First-principles data

- TlAlSb2 [P-4m2], on the lattice of InAlSb2: DFT-PBEsol mean distance to the nearest neighbour 2.707 Å, mean distance from the Tl site to its 4 nearest neighbours 2.827 Å